DFT results

We ran r²SCAN on Li2Si in R-3m and found that its average DOS within approximately ±0.4 eV of the Fermi level is 0.175 states/eV per atom.
We ran r²SCAN on a P-for-N substitution (P_N) (site 1 of 3) in Ti6CN5 in P-1, No. 2 (1 in 10) and found that its average DOS within approximately ±0.4 eV of the Fermi level is 0.402 states/eV per atom.